Calculated properties

amorphous GeSbTeSe (atomic ratio Ge:Sb:Te:Se = 13:9:71:7) was studied in r²SCAN+rVV10 (remark: a learned potential made the glass; its conductivities tend to be high), where its minimum thermal conductivity κ_min at 300 K from the Cahill model equals 0.23 W/m-K, its high-temperature amorphous limit of thermal conductivity (Cahill–Pohl) equals 0.23 W/m-K, its longitudinal acoustic velocity equals 2.15 km/s and its vT equals 1.16 km/s.